Computed values

formula; space group; functional; result
Sc2TaAl9; P4/mmm; r2SCAN; "partial DOS of Sc 3d states at EF per eV and Sc atom 0.52; partial DOS of Ta 5d states at EF per eV and Ta atom 0.97; partial DOS of Al 3p states at EF per eV and Al atom 0.17"
LaRh2Pd3; Cmmm, No. 65; r2SCAN; "partial DOS of La 5d states at EF per eV and La atom 0.22; partial DOS of La 4f states at EF per eV and La atom 0.048; partial DOS of Rh 4d states at EF per eV and Rh atom 1.35; partial DOS of Pd 4d states at EF per eV and Pd atom 0.54"
Nb6PdPt; I4/mmm, No. 139; r2SCAN; V/N 17 Å^3/atom
ZrTaCo2Ir2Zn2; P-4m2; r2SCAN; V/N 15 Å^3/atom
Po2Se; P63mc, No. 186; r2SCAN+rVV10; "energy above the ground-state hull 0.0 meV per atom; cohesive energy Ec 2.58 eV per atom; density ρ 8.39 g/cm^3; energy of formation including the spin-orbit interaction 0.032 eV per atom"
CsKCN2; Cm, No. 8; r2SCAN; "energy above the ground-state hull 38 meV per atom; cohesive energy Ec 4.29 eV per atom; density ρ 3.21 g/cm^3"
MnPd3Ga; C2/c, No. 15; r2SCAN; "partial DOS of Mn 3d states at EF per eV and Mn atom 0.25; partial DOS of Pd 4d states at EF per eV and Pd atom 0.19; partial DOS of Ga 4s states at EF per eV and Ga atom 0.073; partial DOS of Ga 4p states at EF per eV and Ga atom 0.40"
Mg5Rh6Zn; Immm, No. 71; r2SCAN; "C44 84.0 GPa; C55 50.3 GPa; C66 83.2 GPa"